DFT results

reaction of HCl with InCl$_2$(SbH$_2$)(H$_2$O) in water to give InCl$_3$(H$_2$O) and SbH$_3$, undissociated molecules at 1 mol/L in pure water, no explicit solvent
functional: DLPNO-CCSD(T)/CBS//B3LYP-D4 plus ωB97M-V/SMD solvation
remark: checked against only a few measurements
Gibbs free energy change for the reaction at 25 °C: -16.0 kJ mol⁻¹